Calculated properties

r²SCAN+rVV10 run on Sn(100)/monolayer SnS contact finished: unrelaxed work of separation = 0.504 J/m², spacing = 3.18 Å, work function of the contact = 4.23 eV, change of vacuum level on adding the sheet = -0.241 eV
r²SCAN+rVV10 run on Mo(110)/monolayer Bi2Te3 contact (remark: the sheet didn't stay whole) finished: unrelaxed work of separation = 3.83 J/m², spacing = 2.15 Å, work function of the contact = 4.69 eV, change of vacuum level on adding the sheet = -0.129 eV
r²SCAN+rVV10 run on Ag(110)/monolayer MoSi2N4 contact finished: unrelaxed work of separation = 0.427 J/m², spacing = 2.88 Å, work function of the contact = 4.20 eV, change of vacuum level on adding the sheet = -0.635 eV
r²SCAN+rVV10 run on monolayer MoSi2N4 on RuAl(110) finished: unrelaxed work of separation = 0.415 J/m², spacing = 3.32 Å, work function of the contact = 4.88 eV, change of vacuum level on adding the sheet = -0.761 eV
r²SCAN+rVV10 run on monolayer WS2 on Al(100) finished: unrelaxed work of separation = 0.379 J/m², spacing = 3.21 Å, work function of the contact = 4.38 eV, change of vacuum level on adding the sheet = 0.112 eV
r²SCAN+rVV10 run on monolayer PdSe2 on Pb(100) finished: unrelaxed work of separation = 0.477 J/m², spacing = 2.80 Å, work function of the contact = 3.99 eV, change of vacuum level on adding the sheet = 0.557 eV